amorphous GaZnO_x (Ga/Zn = 5/1), Zn atom (bonded to 4 O; 3.80 Å from the defect) at an O vacancy holding one H (charge +1; as H on metal; the missing O was bonded to 3 Ga; nearest metals Ga at 1.7 Å, Ga at 2.3 Å, Ga at 2.5 Å, Ga at 2.9 Å and Ga at 3.3 Å)
functional: r2SCAN
remark: such values missed their lab check; a learned potential made the glass; the sign means little, as η is near 1
⁶⁷Zn C_Q: 15.3 MHz
EFG asymmetry parameter η: 0.91

amorphous GaZnO_x (Ga/Zn = 2/1), Zn atom (bonded to 4 O at 1.90 to 2.26 Å), defect-free, melt-quenched sample 4
functional: r2SCAN
remark: such values missed their lab check; a learned potential made the glass
⁶⁷Zn C_Q: 23.9 MHz
EFG asymmetry parameter η: 0.12